Calculated properties

With r2SCAN meta-GGA, we obtain for the (021) surface of PdCu5Ga2 in Pbam a vacuum work function of 4.60 eV. With r2SCAN meta-GGA, we obtain for the (20-1) surface plane of strontium rhodium silicide Sr2Rh2Si in C2/c a specific surface energy of 0.88 J/m2. With r²SCAN+rVV10, we obtain for the barium titanium nitride Ba7TiN6 in Pbcn an elastic shear modulus of 24 GPa and a Young's modulus of 64 GPa. With r2SCAN meta-GGA, we obtain for an isolated Fe impurity in tungsten iron boride W15FeB16 in C2 a dopant solution energy of 0.00 eV, a dopant solution energy at the solubility limit of 0.44 eV, a change in supercell volume induced by a single dopant atom of -2.8 Å^3 and a binding energy E_bind between a dopant atom and a vacancy of -0.20 eV. With r2SCAN meta-GGA, we obtain for C1 O2 Sc3 in C2/m a formation energy per atom of -2.56 eV per atom. With HSE06 hybrid DFT, we obtain for B6 O18 Sc1 Sr6 Y1 in R-3 a theoretical direct band gap of 6.61 eV and a theoretical band gap including spin-orbit coupling of 6.55 eV. Calculations on the (20-1) surface of Ge3As2P in C2/m with r2SCAN meta-GGA yield an ionization potential of 5.31 eV. With r2SCAN meta-GGA, we obtain for the (001) surface plane of rubidium copper mercury fluoride Rb16CuHg7F32 in Pmmm a specific surface energy of 0.21 J/m2. Calculations on dinickel boride(321) surface in I4/mcm (ISPIN = 1) with r2SCAN meta-GGA yield a specific surface energy of 2.55 J/m2. Calculations on the bismuth tantalum oxide Bi7Ta3O18 in P1 with G0W0 with spin-orbit coupling yield a theoretical E_g of 3.67 eV. With HSE06 hybrid DFT, we obtain for the magnesium cadmium oxide MgCd4O5 in I-4 a theoretical E_g of 1.63 eV. Calculations on the copper mercury oxide Cu2HgO4 in I41/a with r2SCAN meta-GGA yield an incompressibility of 142 GPa. With r²SCAN+rVV10, we obtain for the calcium copper oxide Ca3Cu2O5 in Immm an elongation of the crystal's equilibrium form of 1, a degree of flatness of the equilibrium particle shape of 1.128, a percentage area of the main crystallographic form in the equilibrium habit of 33 %, an area-weighted mean surface energy from the Wulff construction of 1.29 J/m2, a formation energy E_f of 5 nm NPs of -2.177 eV per atom and a sphericity of the Wulff shape of 0.90. With r²SCAN+rVV10, we obtain for intermetallic ScZr2In in P4/mmm a formation energy per atom of -0.30 eV per atom. With r2SCAN meta-GGA, we obtain for the neutral indium vacancy in gold indium selenide AuInSe2 in I-42m a change in total cell magnetization due to one vacancy of 1 Bohr magnetons. Calculations on the rubidium nickel iron fluoride Rb16NiFe15F48 in Fmmm with r²SCAN+U yield a volume of 14.5 Å3/atom. Calculations on the copper indium gallium telluride Cu2InGaTe4 in I-4 with r2SCAN meta-GGA yield a formation energy per atom of -0.35 eV per atom. With r²SCAN+rVV10, we obtain for As2 Ge1 K2 in Ibam a theoretical density of 3.31 g/cc, an energy above the convex hull of competing phases of -25 meV per atom and an energy of cohesion of 2.92 eV per atom. With HSE06+D3, we obtain for the dysprosium bismuth telluride DyBiTe3 in R3m a formation energy per atom of -0.93 eV per atom. Calculations on the copper vanadium oxide Cu3VO6 in Cmc21 with r2SCAN meta-GGA yield an elastic shear modulus of 33 GPa and a Young's modulus of 83 GPa. Calculations on the (100) surface of CaNi3Sb2 in C2/m with PET-MAD, on structures that it relaxed and DFT didn't (remark: on the second side of (100), next to Ni) yield a dissociation barrier of adsorbed H2 (MLIP, on MLIP-relaxed structures) of 0.02 eV, a H2 dissociation TS energy from a machine-learning potential on structures it optimized of -0.29 eV and a MLIP energy of adjacent coadsorbed H2 fragments (MLIP-relaxed structures) of -0.84 eV. Calculations on the (11-1) surface plane of strontium titanium oxide SrTi5O11 in P21/c with r2SCAN meta-GGA yield a specific surface energy of 0.94 J/m2. With RPBE, we obtain for the (112) surface of Sm3Pd7Ga4 in C2/m a RPBE ΔE_ads(*C) of 3.07 eV. With r²SCAN+rVV10, we obtain for a lithium interstitial defect in barium zinc phosphide Ba2Zn2P3 in C2/m a relaxation volume of one Li interstitial of 2.3 Å^3 and a change in total magnetic moment of the cell on adding one Li atom of 0.00 Bohr magnetons. Calculations on the yttrium iridium boride Y3Ir7B2 in R-3m with r2SCAN meta-GGA yield a net magnetic moment μ of 0.00 Bohr magnetons per atom. With r2SCAN meta-GGA, we obtain for the lanthanum nickel rhodium hydride La32Ni24Rh8H in Fmm2 (ISPIN = 1) a volume of 22.7 Å3/atom. Calculations on wolframite InTaO4 in P2/c with B3LYP yield a net magnetic moment μ of 0.00 Bohr magnetons per atom. Calculations on Ag7 Cd4 Li1 Se8 Si4 Te8 in P1 with r²SCAN+rVV10 yield a volume of 27.7 Å3/atom. Calculations on rutile germania with r²SCANh yield a theoretical direct band gap of 3.66 eV, a theoretical density of 6.30 g/cc and an energy above the convex hull of competing phases of -498 meV per atom. When it is measured, the band gap is 4.68 eV (rutile) and the density is 6.239 g/cm³ (tetragonal, 298 K). With DFT (PBEsol), we obtain for the hafnium aluminum carbide Hf2Al4C5 in R-3m a formation energy per atom of -0.41 eV per atom. With derived from HSE06, and from the study of doping limits (r²SCAN+rVV10, against HSE06's band edges), we obtain for zinc(II) selenide a doping-limit window width of 3.03 eV. With RPBE, we obtain for the (001) surface of MgAg4In in C2/m a RPBE ΔE_ads(*H) of 0.21 eV.